First-principles data

1. FeCo(010) (P2₁/m, #11), 8.0 Å thick layer: MEAM (force field) surface energy σ 2.27 J m-2
2. Y2ScAlO6 (P-6m2), (11-20) surface, 7.0 Å film: MACE-MPA-0 (machine-learned potential) surface energy σ 0.93 J m-2
3. NaBi3 (P63/mmc), (0001) surface, 11.2 Å film: DFT-PBEsol surface energy σ 0.34 J m-2
4. ZrGeSi(010) (Fdd2, #43), 9.1 Å thick layer: optB88-vdW (remark: doubtful: it includes the strain energy of another functional's geometry) surface energy σ 1.70 J m-2
5. zinc-blende gallium(III) antimonide(110) (F4̄3m, #216), 8.8 Å thick layer: PET-OMat-S (machine-learned potential) surface energy σ 0.45 J m-2
6. hexagonal ferrous telluride(101̄0) (P6₃/mmc, #194), 3.6 Å thick layer: DFT-PBE surface energy σ 0.54 J m-2
7. WMoC (P21212), (010) surface, 5.2 Å film: PET-OMat-S (machine-learned potential) surface energy σ 2.97 J m-2
8. wurtzite CdTe (P63mc), (11-20) surface, 4.7 Å film: PET-OMAD-S (machine-learned potential) surface energy σ 0.22 J m-2
9. orthorhombic perovskite scandium orthoaluminate(001), 7.4 Å thick layer: DFT-PBE (remark: doubtful: it includes the strain energy of another functional's geometry) surface energy σ 1.58 J m-2
10. NbPSe(001) (Immm, #71), 18.6 Å thick layer: DFT (LDA) (remark: doubtful: it includes the strain energy of another functional's geometry) surface energy σ 1.32 J m-2
11. bcc columbium(110), 9.4 Å thick layer: DFT-PBEsol (remark: doubtful: it includes the strain energy of another functional's geometry) surface energy σ 2.27 J m-2 [observed: Nb (Im-3m): mean surface energy 2.1 J/m² (high temperature, printed temperature unit doubtful)]
12. K₃Cs(110) (P4/mmm, #123), 11.3 Å thick layer: PET-MAD-S 1.6 (machine-learned potential) surface energy σ 0.08 J m-2